InGa5P2As4 (P3m1, trigonal) by MACE-MPA-0 (machine-learned potential) -> formation energy -0.33 eV per atom
IrZn2Ge (P63/mmc, hexagonal) by MACE-MPA-0 (machine-learned potential) -> formation energy -0.21 eV per atom